Computed values

## Ba3NiRu2Ir3Sb4As2 in C2
BEEF-vdW results
remark: doubtful: it includes the strain energy of another functional's geometry
ΔE_mix vs. F222 Ba3NiRu2Ir3As6 and F222 Ba3NiRu2Ir3Sb6: 8.804 meV atom⁻¹